First-principles data

CdTe (F-43m) with Li on 3.12% of the Cd sites (4.5×10²⁰ cm⁻³), periodic array of neutral dopants, at the undoped r2SCAN+rVV10 lattice, site symmetry -43m / r²SCAN (remark: not checked against measurements) / mean NN distance d_NN of Li 2.731 angstrom / Li off-center displacement 0.00 angstrom / avg. NN bond length of the replaced host atom (undoped) 2.822 angstrom